Computed values

Formula	Space group	System	Theory	Remark	Surface energy [J/m2]
rutile VO2 (1 0 1) surface	-	film thickness 4.8 Å	DFT-r2SCAN	-	1.00
Pb6S2SeTe3	C2/m	(010) surface, 19.7 Å film	vdW-DF2	doubtful: it includes the strain energy of another functional's geometry	0.35
BaGa2Ge2 (1 0 0) surface	I4/mmm, No. 139	film thickness 8.9 Å	DFT-HSE06	doubtful: it includes the strain energy of another functional's geometry	0.49
Y4AgZn (1 1 0) surface	P4/mmm, No. 123	film thickness 7.5 Å	WC	doubtful: it includes the strain energy of another functional's geometry	1.01
Cs2PbCl2Br2	I4/mmm	(001) surface, 8.9 Å film	DFT-PBEsol	-	0.09
β-MoNi4 (1 0 0) surface	-	film thickness 8.5 Å	DFT-HSE06	doubtful: it includes the strain energy of another functional's geometry	2.98
MgY3Pd2CuAl2 (0 1 0) surface	Amm2, No. 38	film thickness 12.3 Å	PET-MAD-S 1.6 (machine-learned potential)	-	1.53
Sc2Al3Ge2 (1 0 0) surface	C2/m, No. 12	film thickness 9.6 Å	r²SCAN+SOC	doubtful: it includes the strain energy of another functional's geometry	1.27
Y2RhGa3 (10-10) surface	P63/mmc, No. 194	film thickness 4.7 Å	r²SCAN+rVV10	-	1.36
K4AgCl5 (1 1 0) surface	I4, No. 79	film thickness 13.5 Å	DFT-PBEsol	-	0.22
LiMgBN2 (1 0 0) surface	I-4m2, No. 119	film thickness 15.1 Å	DFT-PBEsol	-	0.73
YTi2Co3 (1 1 0) surface	P4/mmm, No. 123	film thickness 6.3 Å	DFT-HSE06	doubtful: it includes the strain energy of another functional's geometry	1.89
MgLaCuZn (1 1 0) surface	F-43m, No. 216	film thickness 4.9 Å	DFT-HSE06	doubtful: it includes the strain energy of another functional's geometry	0.92
Ti4C (10-11) surface	R-3m, No. 166	film thickness 7.7 Å	DFT-r2SCAN	-	2.26
CrB4	Pnnm	(001) surface, 7.1 Å film	r²SCAN+rVV10	-	3.55
LaNiSi2 (11-20) surface	R-3m, No. 166	film thickness 7.8 Å	TM	doubtful: it includes the strain energy of another functional's geometry	1.48
Zn2SnO4	Cmmm	(110) surface, 4.8 Å film	SCAN+rVV10	doubtful: it includes the strain energy of another functional's geometry	0.73
Pd4Au4Bi (1 0 0) surface	I4/mmm, No. 139	film thickness 8.7 Å	vdW-DF-C09	doubtful: it includes the strain energy of another functional's geometry	1.74
B4PAs2Sb (11-20) surface	R3m, No. 160	film thickness 6.8 Å	DFT-HSE06	doubtful: it includes the strain energy of another functional's geometry	1.41
MnRhP (0 0 1) surface	Pnma, No. 62	film thickness 7.0 Å	DFT-r2SCAN	-	1.49
Na2PtS2 (0 1 0) surface	Immm, No. 71	film thickness 9.9 Å	DFT-r2SCAN	-	0.57
BeCdSe2 (1 1 0) surface	I-42d, No. 122	film thickness 6.0 Å	DFT (LDA)	doubtful: it includes the strain energy of another functional's geometry	0.68
HfCo4As2 (1 0 0) surface	P42/mnm, No. 136	film thickness 3.5 Å	DFT-r2SCAN	doubtful	1.67
MnFe2Co3	P4/mmm	(101) surface, 10.7 Å film	DFT-HSE06	doubtful: it includes the strain energy of another functional's geometry	2.18